DFT results

DFT (PBEsol) run on LaNbO4 (I41/a), (001) surface, 8.6 Å film finished: IP = 6.89 eV
DFT (PBE) run on rhombohedral C₂NbSi (R3m, rhombohedral), Al substitutional on Si (Al_Si), 1 in 7 finished: density of states N(E) averaged over approximately E_F ± 0.4 eV = 0.378 states/eV per atom